## the reaction (CH3)3CNH2* → CH3C(CH2)(CH3)NH2* + H* on Ru(0001) precovered with 7.9 CO per nm², 1.02 nm² cell
harmonic transition-state theory on r2SCAN+rVV10//rev-vdW-DF2 results
remark: the same calculation in rev-vdW-DF2 missed its lab check on clean surfaces' barriers; any barrier to entering the layer is left out; may be too fast, as any rise to the separated fragments isn't counted
common logarithm of the reaction probability per surface collision from the gas phase at 300 °C, layer blocking not included: 0.0